Formula; Symmetry; System; Functional; Result; measured
AgLuZn; #189; -; PBEsol; "ρ 10.17 g cm⁻³; ⟨d_NN⟩ 2.742 Å; lattice parameter a 7.196 Å; lattice constant c 3.803 Å; mean Ag-site bond distance (CN = 12) 3.002 Å"; -
Pt3Cu2; #166; pressure: 8 GPa; r2SCAN; volume per atom 14 Å^3/atom; -
MoHgInF6; #149; keeping the MoZnInF6 lattice; PBEsol+DMFT; "maximum dynamically screened moment of a d shell in the paramagnetic state 2.855 μB; largest instantaneous d-shell magnetic moment 2.955 μB"; -
zinc-blende GaN; #216; shear strain of +3.6% between the [110] and [001] directions; WC; calculated direct gap E_g,dir 1.448 eV; unstrained GaN (zincblende, F-43m): band gap 3.3 eV (low temperature)